First-principles data

- Ni0.875Cr0.125O (space group Fm-3m), randomly mixed alloy: r²SCAN+U alloy mixing energy E_mix 29.3 meV atom⁻¹, solid-solution interaction parameter W 0.536 eV per shared site, ρ 6.58 g/cc, V/V_Vegard − 1 -1.9 %
- triclinic lithium niobium oxide Li7Nb8O24(001) (space group P1), top layer LiO, then O, from the bulk band edges: HSE06 hybrid DFT ionization potential 7.35 eV
- orthorhombic dysprosium zinc sulfide Dy2ZnS4 (space group Pnma), substitutional Zr on the Dy site (ZrDy), 4a site (0, 0, 0), most favorable growth conditions for the defect: r²SCAN with HSE06 band edges defect formation energy at the valence band maximum (q = +1) -1.77 eV, defect formation energy at the valence band maximum (q = 0) 0.63 eV, defect formation energy at the valence band maximum (q = -1) 3.76 eV, defect formation energy at the valence band maximum (q = -2) 7.44 eV
- triclinic Pd(AsF6)2 (space group P-1): r²SCAN+rVV10 As–F nearest-neighbor distance 1.69 Å, Pd–F nearest-neighbor distance 2.18 Å
- tetragonal ordered ZnGe0.5Si0.5P2 (space group I-4), substitutional O on the P site (OP): r²SCAN with HSE06 band edges unpaired electron number in the q = +1 state 0.00, unpaired electron number in the q = 0 state 1, unpaired electron number in the q = -1 state 0.00
- orthorhombic barium copper oxide BaCu2O3 (space group Cmmm): r2SCAN meta-GGA cell volume per atom 14.9 Å^3/atom
- triclinic CuTiPSe5 (space group P-1), H at an interstitial site (H_i): r²SCAN+rVV10 with HSE06 band edges (+1/0) CTL above the VBM 0.72 eV, (+1/0) CTL below the CBM 0.21 eV, (0/-1) CTL above the VBM 0.83 eV, (0/-1) CTL below the CBM 0.10 eV
- orthorhombic CaFeOSe(001) (space group Pnma), top layer Ca, then Se, from the bulk band edges: HSE06 hybrid DFT ionization potential 4.60 eV
- Ba3Ta4O12 (space group Im-3m), Ba and Ta on each other's sites, charge: 0: r2SCAN meta-GGA (remark: ends as another defect, in which an exchanged atom lies far from the site that it was given) formation energy of a close antisite pair 6.88 eV
- Al2GeO4F2 (space group Pnma), F on O's site, site 4c at 0.03 0.25 0.28: r²SCAN with HSE06 band edges unpaired electron number in the q = +1 state 0.00, unpaired electron number in the q = 0 state 1, unpaired electron number in the q = -1 state 0.00
- cubic intermetallic TaW(110) (space group Fd-3m), top layer TaW, then TaW: r2SCAN meta-GGA WF 4.81 eV
- rhombohedral barium lead fluoride BaPbF6 (space group R-3), substitutional Al on the Pb site (AlPb): r²SCAN with HSE06 band edges (remark: further charges may be stable) unpaired electron number in the q = 0 state 1, unpaired electron number in the q = -1 state 0.00